r2SCAN+rVV10 predicts that potassium oxide (K$_{3}$O) (space group P6$_{3}$/mcm, no. 193) has a density of 1.21 g/cc, a decomposition energy ΔE$_{d}$ (compound minus competing phases) of 47 meV/atom, a cohesion energy of 2.27 eV per atom and a density of states at the Fermi level of 0.39 per eV per atom. DFT (r2SCAN) predicts that RaPd$_{5}$ intermetallic (space group Pnma, no. 62) has a modulus of elasticity in shear of 28 GPa and a tensile modulus of 76 GPa. DFT (r2SCAN) gives lanthanum neptunium oxide (La$_{2}$NpO$_{6}$) (space group Fddd, no. 70) a volume of 14 Å³ per atom. DFT (PBEsol) predicts that the (1-10) surface of V5Se8 (space group P-1) has an E$_{surf}$ of 0.6 J/m². DFT (r2SCAN) gives titanium nitride (Ti$_{19}$N$_{21}$) (space group Cm, no. 8) a theoretical bandgap energy of 0.0 eV. r2SCAN+rVV10 gives yttrium copper telluride (Y$_{5}$CuTe$_{4}$) (space group I4/m, no. 87) a ΔE$_{f}$ of -1.3 eV per atom. hybrid DFT (HSE06) gives silver copper zirconium telluride (AgCuZrTe$_{3}$) (space group C2/m, no. 12) a theoretical smallest valence-to-conduction band separation at the same k-point of 0.82 eV and a theoretical E$_{g}$ (with SOC) of 0.53 eV. hybrid DFT (HSE06) gives CsSi$_{3}$BP$_{4}$ (space group P2$_{1}$/m, no. 11) a theoretical bandgap energy of 0.3 eV. DFT (r2SCAN) gives the (100) surface of TiGeF6 (space group P213) a VBM depth below vacuum of 8.6 eV. DFT (r2SCAN) predicts that Zr$_{7}$Sn$_{16}$TcO$_{47}$F (space group Cm, no. 8) (remark: the magnetic order is undecided) has a largest atom-resolved magnetic moment of 2.46 Bohr magnetons, a saturation magnetization of 0.05 T and an energy by which FM order is favored over the best competing order of 0.0 meV per magnetic atom. r2SCAN+rVV10 gives La$_{3}$SbTe$_{2}$ (space group P$\bar{3}$m1, no. 164) a magnetic moment of 0.0 μ_B/atom. DFT (r2SCAN) gives titanium tin carbide (Ti$_{3}$SnC) (space group Cmcm, no. 63) a modulus of elasticity in shear of 86 GPa and a tensile modulus of 214 GPa. DFT (r2SCAN) gives Sr$_{2}$HfGeO$_{6}$ (space group Fm$\bar{3}$m, no. 225) a modulus of elasticity in shear of 114 GPa and a tensile modulus of 284 GPa. DFT (r2SCAN) predicts that the (110) facet of Y$_{2}$RuAl intermetallic (space group Fm$\bar{3}$m, no. 225) has an E$_{vac}$ − E$_{F}$ of 3.3 eV. r2SCAN+rVV10 predicts that palladium selenide (Pd$_{33}$Se$_{4}$) (space group R3, no. 146) (remark: the magnetic order is undecided) has a largest atom-resolved magnetic moment of 0.20 Bohr magnetons, a saturation magnetization of 0.07 T, a magnitude of the spin polarization at the Fermi level of 22 % and an energy by which FM order is favored over the best competing order of 1 meV per magnetic atom. DFT (r2SCAN) predicts that HfTaN (space group P4/nmm) has a magnetic moment of 0.0 μ_B/atom. DFT (r2SCAN) gives Ba2ScGaSe5 (space group Cmc21) a bulk modulus B of 40 GPa. DFT (r2SCAN) gives Mo$_{3}$NiGe$_{3}$Si (10$\bar{1}$1) (space group R3, no. 146) (NM calculation) an E$_{surf}$ of 1.6 J/m². r2SCAN+rVV10 gives ordered Cs$_{0.5}$Rb$_{0.5}$Hf$_{2}$Zr$_{2}$N$_{5}$ (space group P2/m, no. 10) a density of 8.76 g/cc, a decomposition energy ΔE$_{d}$ (compound minus competing phases) of 22 meV/atom, a cohesion energy of 6.77 eV per atom and a density of states at the Fermi level of 0.16 per eV per atom. the study of doping limits (r2SCAN+rVV10, against HSE06's band edges) gives Cu2ZnGeTe4 (space group I-4) an n-type doping limit below the conduction band minimum of 0.27 eV and a Fermi-level limit for hole doping, measured upward from the top of the valence band of -0.14 eV. hybrid DFT (HSE06) predicts that GeSi$_{2}$ (space group Pbam, no. 55) has a theoretical bandgap energy of 1.5 eV. DFT (r2SCAN) gives the (103) surface of Hf3Pt2CuIn2Sb (space group I-4m2) (remark: may be polar) an E$_{surf}$ of 1.6 J/m². r2SCAN+rVV10 gives NaGaO2 (space group Pnma) a theoretical smallest valence-to-conduction band separation at the same k-point of 3.03 eV. DFT (r2SCAN) gives α-tin(II) oxide a magnetic moment of 0.0 μ_B/atom.